DFT results

gaseous tetraethoxysilane (Si(OEt)4), Si atom (bonded to 4 O), molecule in isolation; r2SCAN on r2SCAN+rVV10 geometries; Bader charge of Si (ground state) 3.19 e; Bader charge of Si (with the core hole, counting its charge) 3.41 e
CH₃-functionalized a-SiO₂ with 4.1 Si-CH₃ sites per nm², surface Si atom (bonded to 2 O and C, and to O of the adsorbate; 1.8 Å below the adsorbate-free surface's top heavy atom) beside reacted hexafluoroacetylacetone (enol) (turned into C6H5F6O2 (with CH3 from the slab, on Si)), surface coverage 0.69 nm⁻²; r2SCAN on r2SCAN+rVV10 geometries (remark: one small patch, and a learned potential made the glass; other products may be lower); Bader charge of Si (ground state) 3.11 e; Bader charge of Si (with the core hole, counting its charge) 3.00 e